Within DFT (r2SCAN), Mg3RhIn in No. 63 is found to have a reflectance dip wavelength of 480 nm and a reflectance at the local minimum of the reflection spectrum of 51 %.

Within DFT (r2SCAN), YZrZn10 in No. 47 is found to have a reflectance dip wavelength of 420 nm and a reflectance at the local minimum of the reflection spectrum of 51 %.

chromium gallium carbide (Cr2GaC) in No. 194 was studied in DFT (r2SCAN), where its reflectance dip wavelength equals 460 nm and its reflectance at the local minimum of the reflection spectrum equals 43 %.

Within DFT (r2SCAN), Zr4PdAl in No. 97 is found to have a reflectance dip wavelength of 490 nm and a reflectance at the local minimum of the reflection spectrum of 53 %.

Within DFT (r2SCAN), Mg2Ni3Sn in No. 166 is found to have a reflectance dip wavelength of 410 nm and a reflectance at the local minimum of the reflection spectrum of 43 %.

Within DFT (r2SCAN), Sc4Co2CuGa in No. 166 is found to have a reflectance dip wavelength of 410 nm and a reflectance at the local minimum of the reflection spectrum of 40 %.

NbMnRuZn in No. 216 was studied in DFT (r2SCAN), where its reflectance dip wavelength equals 520 nm and its reflectance at the local minimum of the reflection spectrum equals 54 %.

Within DFT (r2SCAN), Sc3MgRh4 in No. 166 is found to have a reflectance dip wavelength of 440 nm and a reflectance at the local minimum of the reflection spectrum of 33 %.

Within DFT (r2SCAN), Y3RhIr2 in No. 123 is found to have a reflectance dip wavelength of 480 nm and a reflectance at the local minimum of the reflection spectrum of 30 %.

Within DFT (r2SCAN), Cr2As in No. 129 is found to have a reflectance dip wavelength of 650 nm and a reflectance at the local minimum of the reflection spectrum of 40 %.

Within DFT (r2SCAN), cubic rhenium trioxide in No. 221 is found to have a reflectance dip wavelength of 510 nm and a reflectance at the local minimum of the reflection spectrum of 0.0 %.

Within DFT (r2SCAN), ScZrNiCu in F-43m is found to have a reflectance dip wavelength of 400 nm and a reflectance at the local minimum of the reflection spectrum of 36 %.